DFT results

chalcopyrite CuInS2 (I-42d)
functional: PET-MAD-S 1.6 (machine-learned potential)
lowest zone-center optical phonon frequency (negative if imaginary): 62.98 cm⁻¹

Be2 Mg2 Se3 Te1 (R3m)
functional: N12
lowest zone-center optical phonon frequency (negative if imaginary): 17.99 cm⁻¹

Ru1 Ta5 (C2/m), +1.5% uniaxial strain along [010]
functional: PET-OMat-S (machine-learned potential)
lowest zone-center optical phonon frequency (negative if imaginary): 111.5 cm⁻¹

Ag1 Pd2 Zn1 (Fm$\bar{3}$m), at 8 GPa
functional: HISS
lowest zone-center optical phonon frequency (negative if imaginary): 162.5 cm⁻¹

Nb1 Ta3 (Immm), at 8 GPa
functional: hybrid DFT (HSE06)
lowest zone-center optical phonon frequency (negative if imaginary): 104.6 cm⁻¹

In1 O1 Sc3 (Pm$\bar{3}$m)
functional: DFT (r2SCAN)
lowest zone-center optical phonon frequency (negative if imaginary): 153.2 cm⁻¹

Ru1 Sn2 (I4/mcm), +1.6% biaxial strain in the (100) plane
functional: DFT (r2SCAN)
lowest zone-center optical phonon frequency (negative if imaginary): 75.60 cm⁻¹

N1 Ta3 (P$\bar{6}$m2)
functional: DFT (r2SCAN)
lowest zone-center optical phonon frequency (negative if imaginary): -62.41 cm⁻¹